Within r2SCAN, the N-terminated rock-salt TaN(111) / CsCl-type RuAl(110) junction (stack given from the bottom upwards, 12:8 matched surface cells, coherency strain up to 2.2%, azimuthal misorientation 8° between successive crystals' close-packed rows) (remark: an idealized interface; a layer is distorted or partly rebuilt) is found to have a net Bader charge per area of the lower TaN of 3.5 e/nm² and a net Bader charge per area of the upper RuAl of -3.5 e/nm².